Computed values

tin selenide (Sn3Se4), Sn-site Bi (site 1 of 2) in a sheet, 1 of 12 replaced by DFT-HSE06 (remark: doubtful: the cells may differ in a second way, such as a distortion that only some of them made, so their differences needn't come from the stated change) => mean density of states in a window of roughly ±0.4 eV centred on EF 0.348 states/eV per atom
zirconium indium carbide (Zr2InC) in #166, In-site Mg, 1 of 7 replaced by DFT-PBEsol => mean density of states in a window of roughly ±0.4 eV centred on EF 0.412 states/eV per atom
ordered Hf2Ge0.5Si0.5 in #124, Hf-site Zr, 1 of 16 replaced by DFT-r2SCAN => mean density of states in a window of roughly ±0.4 eV centred on EF 0.403 states/eV per atom
intermetallic Hf2V3Fe in #166, Hf-site Ta, 1 of 8 replaced by SOGGA => mean density of states in a window of roughly ±0.4 eV centred on EF 0.924 states/eV per atom